Simulation summary

Calculations on IrBe2 (I4/mmm) with PBEsol yield a phonon-limited resistivity at 300 K along the best direction of 9.23 μΩ cm, a ratio of the highest to the lowest resistivity by direction of 1.26, a phonon-limited resistivity at 77 K by Ziman's formula of 1.24 μΩ cm, a rise of the phonon-limited resistivity with temperature at 300 K of 0.43 % per K, a Drude lifetime of the electrons at 300 K of 12.9 fs and a plasma energy in PBEsol of 5.96 eV.

Calculations on BaTe2O5 (No. 13) with G0W0 with spin-orbit coupling yield a computed band gap of 4.79 eV.